First-principles data

Q: What does HSE06 + Boltzmann transport with a constant mean free path give for ScNi2In (Fm-3m) (r2SCAN structure) (remark: not checked against measurements)?
A: The Δρ<sub>⊥</sub>/ρ<sub>0</sub> (orbital, averaged over three axes, Bλ = 100 T·nm) is 0.81 %, the Δρ<sub>⊥</sub>/ρ<sub>0</sub> (orbital, averaged over three axes, Bλ = 1000 T·nm) is 25 %, the longitudinal orbital magnetoresistance Δρ/ρ at Bℓ = 100 T nm, averaged over three axes is 0.27 % and the longitudinal orbital magnetoresistance Δρ/ρ at Bℓ = 1000 T nm, averaged over three axes is 7.7 %.

Task: estimate the optB88-vdW//rev-vdW-DF2 result for the reaction AlCpI* → AlI* + (Cp)* on Al/Ni-terminated NiAl(110) (remark: the same calculation in rev-vdW-DF2 missed its lab check; the saddle has no imaginary mode on a rigid slab).
Answer: activation barrier relative to the adsorbed reactant 0.77 eV

Q: What does GGA-PBEsol give for an adsorbed Ti atom on Si-terminated TiSi(110) (FeB type) (most stable rearrangement of the surface atoms found with 1×1 periodicity) (remark: the same calculation in r2SCAN missed its lab check on pure metals' adatoms; its lowest form is Ti on Si's site plus Si adatom; uses lower magnetic states in which it wasn't relaxed; this form of the face wouldn't be stable in equilibrium)?
A: The migration energy along [001] is 1.26 eV, the diffusion activation energy Q = E<sub>f</sub> + E<sub>m</sub> along [001], stoichiometric crystal at 300 °C is 2.28 eV and the migration energy barrier E<sub>m</sub> along [001] with respect to the path's lowest metastable configuration is 1.01 eV.

Q: What does PBE0-D3(BJ)/SMD//B3LYP-D4 give for HF<sub>2</sub>⁻-mediated Si–N bond scission in aqueous solution at a SiF-NH vertex of the Si<sub>4</sub>(NH)<sub>6</sub> cage (silicon nitride cluster model, H on the other vertices) (3 additional explicit water molecules, 1 M etchant, associative mechanism) (remark: this method missed its lab check)?
A: The ΔG of the reactant complex vs. separated reactants (25 °C) is 22.4 kJ/mol, the free energy of TS1 (Si–F formation with H transfer) relative to the isolated reactants at 25 °C is 39.9 kJ/mol, the ΔG of the first intermediate (adduct) vs. separated reactants at 25 °C is -22.8 kJ/mol, the ΔG of the second intermediate vs. separated reactants (adduct, 25 °C) is -25.2 kJ/mol, the ΔG‡(TS2) with respect to the separated reactants for Si–N bond scission at 25 °C is -19.3 kJ/mol and the ΔG of the product complex vs. separated reactants (25 °C) is -93.1 kJ/mol.

Task: estimate the ωB97M-V/C-PCM//B3LYP-D4 result for Si–O bond scission in aqueous Si(OH)<sub>2</sub>F-OSi(OH)<sub>3</sub>, a molecular model of SiO<sub>2</sub>, by H2O with the aid of HF (3 additional explicit water molecules, 1 M etchant, associative mechanism) (remark: this method missed its lab check).
Answer: ΔG of the reactant complex vs. separated reactants (25 °C) 22.9 kJ/mol, free energy ΔG of the reaction intermediate referenced to infinitely separated reactants (adduct, 25 °C) 47.1 kJ/mol, ΔG‡ of TS2 (Si–O scission with 3 H transfers, 25 °C) measured from the separated reactants 90.9 kJ/mol and ΔG of the product complex vs. separated reactants (25 °C) 30.4 kJ/mol

Task: estimate the DD-PBE0 on HSE06 geometries result for the Cl–O complex (Cl<sub>C</sub>–O<sub>i</sub>) in 4H-silicon carbide (4H polytype, charge 0, spin 1/2, on the quasi-cubic site of C, about Cs symmetry, nucleus: C with 4 Si at 1.85 to 1.89 Å, 1.85 Å from the atom with the most spin, mean of 2 alike).
Answer: carbon-13 contact hyperfine coupling 58.7 MHz, b(¹³C) (where A∥ = a + 2b) 1.84 MHz and atomic spin population (Voronoi partitioning) 0.036 electrons

Task: estimate the ωB97X-D3(BJ) result for the precursor complex for the gas-phase InCl<sub>3</sub> + SiF<sub>2</sub> → In(SiClF<sub>2</sub>)Cl<sub>2</sub> insertion (in the singlet electronic state).
Answer: relative entropy at 298 K and 1 bar (vs. separated reactants) -146.6 J/(mol K), length of the extra indium-fluorine bond connecting the two reaction partners 2.22 angstrom, order of the additional indium-fluorine bond between the two reacting species from Mayer analysis 0.25 and sum of Hirshfeld atomic charges Σq over the fragment from reactant 1 0.04 e

Q: What does ωB97X-D3(BJ) give for gaseous TiCp⁻ (triplet, anion of: (cyclopentadienyl)titanium) (remark: a ground state's spin is unsure)?
A: The net atomic charge of titanium in the Hirshfeld scheme is -0.53 e, the charge on the Cp moiety from Hirshfeld population analysis is -0.47 e, the Ti Hirshfeld spin population is 1.92 and the Hirshfeld spin on Cp is 0.08.

Task: estimate the r²SCAN+rVV10 result for ZrCl4 adsorbed on β-Si3N4(0001) with 6.0 NH2 and 6.0 NH per nm² (coverage 0.67 per nm², intact) (remark: not checked against measurements).
Answer: adsorbate binding energy E<sub>b</sub> (more negative = stronger binding) -1.32 eV

Task: estimate the r2SCAN meta-GGA result for P substituting for Ti at the coherent interface of C54 TiSi2(001) with O-terminated α-quartz SiO2(0001) (one solute atom per 0.59 nm², matched at 1:1 surface cells, rotated by 0.1°, SiO2 strained by -2.9% and -3.4%, with a the shortest axis and c the longest) (remark: not checked against measurements; an idealized interface, with no sites tried inside the SiO2; the host has moments that may be an artifact; the conductor would break within itself first; the fracture surfaces are metastable; the bare oxygen-rich face may have a lower form).
Answer: free-surface segregation energy (substitutional, bulk TiSi<sub>2</sub> reference, solute on the TiSi<sub>2</sub> fracture face, negative = binding) -5.71 eV

Task: estimate the B2GP-PLYP-D3(BJ)//ωB97X-D3(BJ) result for gaseous Rh(OAc) (name: (acetato)rhodium) (remark: the singlet is spin-contaminated, so the true gap may differ much).
Answer: singlet–triplet electronic energy gap (E<sub>S</sub> − E<sub>T</sub>) 0.32 eV

Q: What does rev-vdW-DF2 give for the reaction Hacac* → acac* + H* on Ni/Si-terminated NiSi(111) (Hacac: acetylacetone (enol), acac: acetylacetonate) (remark: this method missed its lab check)?
A: The activation barrier relative to the adsorbed reactant is 0.32 eV and the transition-state energy relative to the gas-phase reactant is -1.40 eV.

Task: estimate the harmonic transition-state theory on RPBE//rev-vdW-DF2 result for the decomposition of surface-bound Ti(CH<sub>3</sub>)Cl<sub>2</sub> to surface-bound TiCl<sub>2</sub> and CH<sub>3</sub> on silicon-terminated C54-TiSi<sub>2</sub>(111).
Answer: log10 k<sub>b</sub> (s⁻¹ per site, unit coverages) at 300 °C 6.6

Task: estimate the r²SCAN ΔSCF result for an O atom (bonded to 3 Zr at 2.13 to 2.35 Å and 1 Ti at 2.15 Å; 2.2 Å into the monoclinic ZrO2(010) from the electrode's outer plane) in a stack of m-phase ZrO<sub>2</sub>(010) film between TiN(001) contacts (remark: atoms' shifts narrowly missed their lab check; one small model of the interface; the stack has a lower, rebuilt form; the stack's own moments are left out; the oxide's binding energies are probably too high).
Answer: binding energy of the oxygen 1s core level from the Fermi energy, calibrated using one experimental line 531.15 eV

Q: What does r²SCAN with HSE06 band edges give for H at an interstitial site in HZO (P2<sub>1</sub>, #4) (ordered alloy, under the most favorable growth conditions for the defect, Δμ_H = -0.71 eV relative to the elemental phase) (remark: a lower state may be missing; not checked against measurements)?
A: The formation energy at the VBM for charge state +1 is -1.90 eV, the formation energy at the VBM for charge state -1 is 5.92 eV and the midgap formation energy is 0.96 eV.

Task: estimate the PBEsol ΔSCF on r²SCAN+rVV10 geometries result for an Al atom (in C2H6Al; bonded to 2 C, and to 2 O of the surface) of reacted AlMe3 (split into C2H6Al (on Hf and O) and CH3 (on Hf)) on clean monoclinic HfO<sub>2</sub>(001) surface (at a coverage of 0.95/nm²) (remark: its lab check passed, but had no case like this; the surface is metastable, as it has a lower form; its calibration, in a metal, may not carry over; other products may be lower).
Answer: Al 2p3/2 core-level binding energy (CLBE, from the surface's pre-adsorption vacuum level, aligned to one measured peak) 78.73 eV

Q: What does HSE06-D3//r²SCAN+rVV10 give for butanal adsorbed on amorphous SiO2 with 4.1 Si-CH3 per nm² (non-dissociative adsorption, θ = 0.69 nm⁻²) (remark: not checked against measurements; one small patch, and a learned potential made the glass; at best metastable, as a reacted form is lower in r2SCAN+rVV10)?
A: The adsorbate binding energy E<sub>b</sub> (more negative = stronger binding) is -0.64 eV.

Task: estimate the scalar-relativistic LDA result for a single gas-phase pair of neutral F and Cr atoms (zero of energy at infinitely separated atoms, lowest electronic state obtained) (remark: not checked against measurements).
Answer: interaction energy at a separation of 0.9 Å 45.07 eV, interaction energy at a separation of 1 Å 26.11 eV, interaction energy at a separation of 1.1 Å 13.86 eV, interaction energy at a separation of 1.2 Å 5.577 eV, interaction energy at a separation of 1.3 Å 0.224 eV and interaction energy at a separation of 1.4 Å -2.972 eV

Q: What does RPBE//rev-vdW-DF2 give for the elementary step CH<sub>2</sub>CO* + O* → CHCO* + OH* on Ru(10-15) (remark: not checked against measurements)?
A: The energy change of the surface reaction, each species adsorbed on its own is -0.02 eV.

Task: estimate the transition-state theory on r²SCAN+rVV10 result for the reaction hexyne → C6H9* + H* (by C-H scission; hexyne = 3-hexyne) on clean (110) surface of molybdenum (1.12 nm² surface unit cell, gas-phase pressure of 10 Pa) (remark: this method missed its lab check on sticking probabilities).
Answer: k<sub>B</sub> T² d ln k/dT for the reaction from the adsorbed state at 250 °C 0.41 eV, log10 of the prefactor of the reaction from the adsorbed state in s⁻¹ at 250 °C 13.2, log10(k/s⁻¹) from the adsorbed state at 250 °C 9.2, base-10 logarithm of the reverse rate coefficient in s⁻¹ at 250 °C 7.6 and log10 of the reaction probability at 250 °C 0.0

Q: What does optB88-vdW//rev-vdW-DF2 give for AlH(CH<sub>3</sub>)_ads → Al(CH<sub>3</sub>)_ads + H_ads on aluminum-terminated theta-phase CuAl<sub>2</sub>(001) (remark: this method puts whole depositions too far uphill)?
A: The energy change of the surface reaction, each species adsorbed on its own is 0.43 eV.

Task: estimate the rev-vdW-DF2 result for the reaction Ti(NH3)Cl4* → Ti(HCl)(NH2)Cl3* on N/Ti-terminated TiN(100).
Answer: N-H separation at the saddle point for the dissociating bond 1.56 angstrom, Cl-H separation at the saddle point for the nascent bond 1.42 angstrom, abs(ν<sub>imag</sub>) at the TS, rigid slab 218 cm^-1, net charge on the adsorbate at the saddle point (Bader partitioning) -0.83 e and ZPVE correction to the forward barrier height -0.16 eV

Task: estimate the r²SCAN+rVV10 result for lone Ni atom on a substrate-free pristine GaSe single layer (adsorbed state, relaxed).
Answer: q<sub>Bader</sub>(Ni) 0.04 e, μ_Ni (Hirshfeld) 0.00 μ_B, total spin magnetic moment 0 μ_B, closest Ni–Se distance 2.34 angstrom and closest Ni–Ga distance 2.36 angstrom

Q: What does ωB97M-V//r²SCAN+rVV10 with a CCSD(T) cluster correction give for the reaction Si2H5* → SiH* + SiH4(g) (elimination from an adsorbed fragment; the group's SiH3 leaves with one of its own H atoms) at the two atoms of one dimer (Ge-Si2H5 and Ge-H) on Ge(001)-(2×1):H surface, apart from the reacting sites (surface supercell of 2.56 nm²) (remark: not checked against measurements)?
A: The barrier height with respect to the start of the path is 1.88 eV, the reverse barrier height with respect to the products in their adsorbed state is 0.13 eV and the ΔE‡_overall, largest rise from any state to a subsequent one, desorption step included is 2.07 eV.

Task: estimate the transition-state theory with Eckart tunneling on ωB97M-V//ωB97X-D3(BJ) (ωB97X-V for some structures) result for the reaction WCl<sub>5</sub>(g) + SiHCl<sub>3</sub>(g) → W(SiCl<sub>3</sub>)Cl<sub>4</sub>(g) + HCl(g) (remark: not checked against measurements; strong spin-orbit coupling is left out).
Answer: log₁₀[k<sub>∞</sub>(100 °C)/(cm³ molec⁻¹ s⁻¹)] -33.7, log₁₀[k<sub>∞</sub>(200 °C)/(cm³ molec⁻¹ s⁻¹)] -29.6, log₁₀[k<sub>∞</sub>(300 °C)/(cm³ molec⁻¹ s⁻¹)] -26.9 and log₁₀[k<sub>∞</sub>(400 °C)/(cm³ molec⁻¹ s⁻¹)] -25.0

Task: estimate the HSE06 hybrid DFT result for a Zn substitutional on Te in α-tellurium dioxide (remark: a further charge may be stable).
Answer: highest stable charge state 0.00 e and minimum stable charge q<sub>min</sub> -2 e

Task: estimate the r²SCAN+rVV10 result for a loss peak (mostly the symmetric Si-H stretch of SiH3 bonded to Si) in the infrared difference spectrum (after less before, reacting groups only, field normal to the surface, 20 cm-1 line width) of the step SiH3* → SiH* + H2(g) (at two bonded surface atoms (Si-SiH3 and Si-H)) on otherwise H-covered Si(110) (1.3 nm² cell) (remark: not checked against measurements; this method's intensities are noisy on Si and Ge, and weak ones by twofold or more; the product may have lower forms).
Answer: decrease in IR intensity per cell (single-line equivalent, matched by peak height) 25 km/mol

Task: estimate the r²SCAN-D4//PBE0-D3(BJ) result for the gas-phase reaction [SbBr3]2 → 2 SbBr3 (remark: not checked against measurements; the dimer is a loose pair).
Answer: dissociation enthalpy (T = 298 K) 23.1 kJ/mol

Task: estimate the ωB97M-V/C-PCM//B3LYP-D4 result for H<sub>2</sub>O<sub>2</sub> + Ti(OH)<sub>3</sub>(NH<sub>2</sub>) → NH<sub>3</sub> + Ti(OH)<sub>3</sub>(OOH) (in water) (1 mol dm⁻³ in pure water, undissociated forms, no explicit solvent) (remark: checked against only a few measurements).
Answer: Gibbs free energy of reaction at 25 °C -28.2 kJ/mol

Q: What does B3LYP-D4/C-PCM with 12 explicit outer waters give for CoCl<sub>4</sub>(H<sub>2</sub>O)<sub>2</sub>⁻ (aq) (octahedral, spin multiplicity 1) (remark: a closed shell was kept, though an open one is lower)?
A: The mean distance from cobalt to the coordinated chlorine atoms is 2.290 angstrom, the average Co–OH₂ bond length is 1.966 angstrom, the number of solute–H···OH₂ hydrogen bonds to the outer waters is 4 and the number of H-bonds accepted by the solute from the outer waters is 7.

Task: estimate the HSE06 hybrid DFT result for Sn_Zn + H near the interface of amorphous Al<sub>2</sub>O<sub>3</sub> on amorphous InGaZn<sub>4</sub>O<sub>7</sub> (distance from interface 1 into the amorphous InGaZn<sub>4</sub>O<sub>7</sub>: 0.3 Å) (remark: one site in one model; a metastable level; this method missed its lab check).
Answer: thermodynamic transition level ε(+2/+1) relative to the valence band maximum of amorphous InGaZn<sub>4</sub>O<sub>7</sub> 1.40 eV

Task: estimate the ωB97M-V//ωB97X-D3(BJ) result for the gas-phase ion-pair formation e⁻ + AlF3(SMe2) → AlF3⁻ + Me2S⁺ + e⁻ (remark: not checked against measurements).
Answer: thermodynamic energy threshold E<sub>thr</sub> at 0 K 9.01 eV